{"formula": "[HfF(OH)5]²⁻(aq) + HF(aq) ⇌ [HfF2(OH)4]²⁻(aq) + H2O", "xc": "PBE0-D3(BJ)/SMD//B3LYP-D4 with 12 explicit outer waters", "remark": "not checked against measurements, and ωB97M-V/SMD's mean absolute error on binding constants is 1.8 log units", "log10 of the equilibrium constant at 25 °C": 7.8}
{"formula": "Al2Lu", "sg": "Fd-3m", "case": "lutetium vacancy defect (VLu)", "xc": "DFT (r2SCAN)", "relaxation volume (192-site supercell) [Å³]": -3.7, "distance from the vacant site to the nearest Lu atom [Å]": 3.17}
{"formula": "Br2 adsorbed on the bare (111) facet of Cu", "case": "coverage 1.14 per nm², reacted: split into 2 × Br (on Cu), 1 Br-Br bond opened", "xc": "rev-vdW-DF2", "shortest bond from adsorbate Br to surface Cu [Å]": 2.51}
{"formula": "amorphous Si28B24N54C8H10 cell representing SiBCN with 8 at.% H", "case": "reaction Si-C + HBr → Si-Br + H-C of one molecule with one Si-C bond, at one 1.77 Å bond picked for a low product, with the attacked Si bonded to 2 N and 1 C, and the leaving C to 1 B and 2 Si at angles of 110° and 117° to the bond", "xc": "r²SCAN+rVV10", "remark": "this method missed its lab check on reaction energies; the glass is a bond-switching model; other bonds change too; this glass's gap and easiest reactions may be those of defects; the molecule splits at another bond first; the attacked bond doesn't fully break", "free energy of reaction (each gas at 1 bar, 25 °C) [eV]": -2.05, "free energy of reaction (each gas at 1 bar, 400 °C) [eV]": -1.43, "free energy of reaction (each gas at 1 bar, 900 °C) [eV]": -0.61}
{"formula": "gas-phase dissociative electron attachment e⁻ + AlMe3(OH2) → AlMe3⁻ + H2O", "xc": "r²SCAN-D4//ωB97X-D3(BJ)", "remark": "not checked against measurements", "thermochemical threshold energy at 0 K [eV]": 0.63}
{"formula": "CH3NH* → CH2NH* + H* on the Si-terminated (10-11) surface of hexagonal MoSi2", "xc": "RPBE//rev-vdW-DF2", "remark": "not checked against measurements", "reaction energy (each species adsorbed separately) [eV]": 0.31}
{"formula": "ruthenium (0001) bearing a complete H adlayer in the fcc positions", "case": "C atom (in C6H18N3Sn; bonded to 3 H and N; one of 6 alike) of reacted Sn(NMe2)4 (split into C6H18N3Sn (on Ru) and C2H7N (with H from the slab, with no bond to the surface)), adsorption density 0.99 nm⁻²", "xc": "r²SCAN ΔSCF on r²SCAN+rVV10 geometries", "remark": "its lab check passed, but had no case like this; other products may be lower; the hole is probably overscreened in this small cell; a charge-transfer final state, so the main line may lie higher", "core-level C 1s binding energy (from the Fermi level, calibrated to one measured line) [eV]": 285.37}
{"formula": "reaction CN* → C* + N* on N-terminated ε-TaN(10-11)", "xc": "harmonic transition-state theory on RPBE//rev-vdW-DF2", "log10 of the forward rate constant in s⁻¹ (200 °C)": -10.6, "log10 of the forward rate constant in s⁻¹ (300 °C)": -6.5, "log10 of the forward rate constant in s⁻¹ (400 °C)": -3.6, "log10 of the backward rate constant in s⁻¹ (300 °C, per site at unit coverages)": -6.4}
{"formula": "oxygen vacancy with 2 incorporated fluorine atoms near the interface of amorphous Al2O3 on amorphous InGaZn4O7", "case": "6.4 Å from interface 1 on the amorphous InGaZn4O7 side", "xc": "hybrid DFT (HSE06)", "remark": "one site in one model; a lower structure may be missing; not checked against measurements", "binding energy (positive if bound) relative to 2 separate atoms of interstitial F 7.0 Å into the amorphous InGaZn4O7 (Fermi level at the VBM of amorphous InGaZn4O7) [eV]": -3.68, "binding energy (positive if bound) relative to 2 separate atoms of interstitial F 7.0 Å into the amorphous InGaZn4O7 (Fermi level at mid-gap of amorphous InGaZn4O7) [eV]": 1.27}
{"formula": "4H-polytype SiC, (0001) surface with bilayer steps, remaining dangling bonds terminated by H", "case": "reaction H2O(g) → OH* + H* (dissociative adsorption; OH goes to the Si atom and H to the C atom) at an atom of a step's edge and a top atom bonded to it (bare C and bare Si), 2.62 nm² surface cell", "xc": "transition-state theory on r²SCAN+rVV10", "remark": "this method missed its lab check on barriers", "log10 of the rate constant of crossing the barrier in s⁻¹ (from the adsorbed state, 1100 °C)": 12.0, "log10 of the rate constant of crossing the barrier in s⁻¹ (from the adsorbed state, 1350 °C)": 12.1, "log10 of the rate constant of crossing the barrier in s⁻¹ (from the adsorbed state, 1600 °C)": 12.2}
{"formula": "bcc W(110) / D022 Al3Ti(112) junction", "case": "listed bottom to top, 12:3 surface-cell match, strain ≤ 1.1%, close-packed rows parallel", "xc": "DFT (r2SCAN)", "remark": "an idealized interface", "net Bader charge per area of the lower W [e/nm²]": -7.7, "net Bader charge per area of the upper Al3Ti [e/nm²]": 7.7}
{"formula": "substitutional N at the O site in a-InGaZnO with In:Ga:Zn = 2:1:2", "case": "EF = E_CBM, chemical potentials from ½N2 and ½O2, O site with bonds of 1.94 Å to Ga, 1.98 and 1.99 Å to Zn and 2.22 Å to In before substitution", "xc": "DD-PBE0", "remark": "a learned potential made the glass; not checked against measurements, and a related check on crystals missed; a single hole may be bound too weakly; one site in one model; includes a lasting rearrangement of the glass", "formation energy (charge 0) [eV]": 4.95}
{"formula": "calcium–rubidium neutral-atom pair in isolation", "case": "lowest electronic state found, head-on collision, vs. center-of-mass energy", "xc": "scalar-relativistic ωB97M-V", "remark": "not checked against measurements", "distance of closest approach (at 1 eV) [Å]": 2.980, "distance of closest approach (at 3 eV) [Å]": 2.338, "distance of closest approach (at 10 eV) [Å]": 1.831, "distance of closest approach (at 30 eV) [Å]": 1.461, "distance of closest approach (at 100 eV) [Å]": 1.099, "distance of closest approach (at 300 eV) [Å]": 0.816}
{"formula": "reaction Cu(hfac)2* → Cu(CF3C(O)CC(CF3)O)(hfac)* + H* on Al-terminated θ-CuAl2(001) precovered with 1.1 hfac per nm²", "case": "1.83 nm² cell, hfac: hexafluoroacetylacetonate", "xc": "harmonic transition-state theory on rev-vdW-DF2", "remark": "this method missed its lab check on clean surfaces' barriers; the surface itself rearranges; the layer rearranges into a higher form than its reference, and a lower one may exist; may be too fast, as any rise to the separated fragments isn't counted", "log10 of the forward rate constant in s⁻¹ (200 °C)": -11.6, "log10 of the forward rate constant in s⁻¹ (300 °C)": -7.2, "log10 of the forward rate constant in s⁻¹ (400 °C)": -4.0, "log10 of the reaction probability per collision from the gas (300 °C, if the layer doesn't block it)": 0.0}
{"formula": "O vacancy in amorphous HfO2 stack with Pt(111) electrodes", "case": "in a-HfO2, 7.5 Å from the outermost atomic plane of the electrode at interface 1, coordinated by 4 Hf, 9.9×10¹³ cm⁻²", "xc": "LAK", "remark": "one site in one model; the defect moves or rebonds away from this site; includes another atom's leaving its site; run without spin", "charge state at the electrode's Fermi level [e]": 2, "number of Bader electrons that the electrode gains from the defect": 0.87}
{"formula": "monoclinic HfO2", "sg": "P2_1/c", "case": "substitutional calcium impurity at the hafnium site (CaHf), spin magnetic moments of 1 and 0 μB in charge states -1 and -2, respectively", "xc": "DFT (r2SCAN)", "remark": "one charge is never the lowest (negative U); from an extrapolated curve; such values missed their lab check", "relaxation energy (charge -1, from the geometry of charge -2) [eV]": 0.34, "Huang Rhys factor (charge -1, from the geometry of charge -2)": 6.2}